Simulation summary

- Zr2S3Se (P-3m1), on the lattice of Mo2S3Se: PBE+D3(BJ) calculated E_g 0.00 eV
- GeBi3SbSe7 (P3m1): rev-vdW-DF2 calculated E_g 0.18 eV
- Al4N3P (P3m1): r²SCAN+rVV10 (remark: doubtful) electronic density of states near the Fermi level (within about 0.4 eV) 0.293 states/eV per atom
- As2AlB3N6 (P3m1), at 6 GPa: DFT-PBE electronic density of states near the Fermi level (within about 0.4 eV) 0.176 states/eV per atom